Compound; Space group; Case; Functional; Result
scandium hafnium nitride Sc5HfN6; C2/m; partner: MgO(001), face: (1 1 1); r²SCAN+rVV10; "work of adhesion Wad on MgO(001) (r2SCAN+rVV10) 0.79 J/m2; wetting ratio Wad/2γ with MgO(001) (r²SCAN+rVV10) 0.16"
Cd2Sn2Sb3N; C2; -; r²SCAN+rVV10; work of adhesion Wad on MgO(001) (r2SCAN+rVV10) 0.31 J/m2
BaAg2In5 intermetallic; Immm; partner: MgO(001), face: (1 0 3); r²SCAN+rVV10; "work of adhesion Wad on MgO(001) (r2SCAN+rVV10) 0.55 J/m2; wetting ratio Wad/2γ with MgO(001) (r²SCAN+rVV10) 0.42; r2SCAN+rVV10 interface energy with MgO(001) 1.37 J/m2"
SbTe; P-3m1; -; r²SCAN+rVV10; "work of adhesion Wad on MgO(001) (r2SCAN+rVV10) 0.31 J/m2; r2SCAN+rVV10 interface energy with MgO(001) 1.12 J/m2"
La; Im-3m; partner: MgO(001), face: (0 0 1); r²SCAN+rVV10; "work of adhesion Wad on MgO(001) (r2SCAN+rVV10) 0.64 J/m2; wetting ratio Wad/2γ with MgO(001) (r²SCAN+rVV10) 0.41; r2SCAN+rVV10 interface energy with MgO(001) 1.41 J/m2"
hafnium silicide Hf3Si2; P4/mbm; -; r²SCAN+rVV10; work of adhesion Wad on MgO(001) (r2SCAN+rVV10) 1.64 J/m2
lanthanum rhodium antimonide LaRh6Sb4; P-6m2; -; r²SCAN+rVV10; "work of adhesion Wad on MgO(001) (r2SCAN+rVV10) 0.67 J/m2; wetting ratio Wad/2γ with MgO(001) (r²SCAN+rVV10) 0.20"
ZrSi2-type HfGe2; -; -; r²SCAN+rVV10; "work of adhesion Wad on MgO(001) (r2SCAN+rVV10) 0.69 J/m2; r2SCAN+rVV10 interface energy with MgO(001) 2.01 J/m2; wetting ratio Wad/2γ with MgO(001) (r²SCAN+rVV10) 0.24"
La2Pd4Ge3As; P4mm; -; r²SCAN+rVV10; work of adhesion Wad on MgO(001) (r2SCAN+rVV10) 0.66 J/m2
MoPt2-type VPt2; -; -; r²SCAN+rVV10; "work of adhesion Wad on MgO(001) (r2SCAN+rVV10) 0.93 J/m2; r2SCAN+rVV10 interface energy with MgO(001) 2.95 J/m2; wetting ratio Wad/2γ with MgO(001) (r²SCAN+rVV10) 0.18"
LuCoC2; Amm2; -; r²SCAN+rVV10; "work of adhesion Wad on MgO(001) (r2SCAN+rVV10) 0.94 J/m2; wetting ratio Wad/2γ with MgO(001) (r²SCAN+rVV10) 0.19"
tantalum niobium vanadium telluride TaNb2VTe8; R3m; -; r²SCAN+rVV10; work of adhesion Wad on MgO(001) (r2SCAN+rVV10) 0.41 J/m2
lanthanum platinum germanide LaPtGe2; Immm; partner: MgO(001); r²SCAN+rVV10; "work of adhesion Wad on MgO(001) (r2SCAN+rVV10) 0.72 J/m2; wetting ratio Wad/2γ with MgO(001) (r²SCAN+rVV10) 0.27; r2SCAN+rVV10 interface energy with MgO(001) 1.86 J/m2"
scandium zirconium telluride Sc2ZrTe4; C2/m; -; r²SCAN+rVV10; "work of adhesion Wad on MgO(001) (r2SCAN+rVV10) 0.39 J/m2; r2SCAN+rVV10 interface energy with MgO(001) 1.24 J/m2; wetting ratio Wad/2γ with MgO(001) (r²SCAN+rVV10) 0.53"
HfPtZn2 intermetallic; Cmcm; partner: MgO(001), face: (0 1 0); r²SCAN+rVV10; "work of adhesion Wad on MgO(001) (r2SCAN+rVV10) 0.68 J/m2; wetting ratio Wad/2γ with MgO(001) (r²SCAN+rVV10) 0.23; r2SCAN+rVV10 interface energy with MgO(001) 2.07 J/m2"
BeSiSb2; I-42d; -; r²SCAN+rVV10; "work of adhesion Wad on MgO(001) (r2SCAN+rVV10) 0.72 J/m2; r2SCAN+rVV10 interface energy with MgO(001) 1.49 J/m2; wetting ratio Wad/2γ with MgO(001) (r²SCAN+rVV10) 0.38"
thorium telluride ThTe; Pm-3m; partner: MgO(001); r²SCAN+rVV10; work of adhesion Wad on MgO(001) (r2SCAN+rVV10) 0.63 J/m2